TiPdIn(101̄0) surface (P6₃/mmc), 8.0 Å film | r2SCAN+D3(BJ) | surface energy: 2.08 J/m2
BiO₂(110) surface (C2/c), 15.4 Å film | MS1 (remark: doubtful: it includes the strain energy of another functional's geometry) | surface energy: 0.84 J/m2
CoNi4 (I4/m), (110) surface, 3.9 Å film | r2SCAN+SOC | surface energy: 2.63 J/m2
Ca₂Ni(001) surface (Cmcm), 6.0 Å film | MACE-MPA-0 (machine-learned potential) | surface energy: 0.49 J/m2
hexagonal LaBr3 (P63/m), (0001) surface, 11.1 Å film | MACE-MPA-0+D3(BJ) (machine-learned potential) | surface energy: 0.46 J/m2
Hf8Sn (I4/mmm), (101) surface, 7.8 Å film | LDA (remark: doubtful: it includes the strain energy of another functional's geometry) | surface energy: 2.10 J/m2
Ag₂PbBr₄(110) surface (C2/m), 8.5 Å film | PBEsol | surface energy: 0.13 J/m2
KCuFCl2 (I4/mcm), (100) surface, 10.5 Å film | PBEsol | surface energy: 0.22 J/m2
RuZnO₄(001) surface (P2/c), 10.0 Å film | optPBE-vdW (remark: doubtful: it includes the strain energy of another functional's geometry) | surface energy: 1.05 J/m2
c-BP(110) surface, 19.2 Å film | PET-MAD-S 1.6 (machine-learned potential) | surface energy: 2.12 J/m2
Ca₂Pd₃Sb(101̄0) surface (P6₃/mmc), 9.7 Å film | LDA (remark: doubtful: it includes the strain energy of another functional's geometry) | surface energy: 1.31 J/m2
Mg₅Sn₂(110) surface (Ibam), 13.1 Å film | HSE06 (remark: doubtful: it includes the strain energy of another functional's geometry) | surface energy: 0.49 J/m2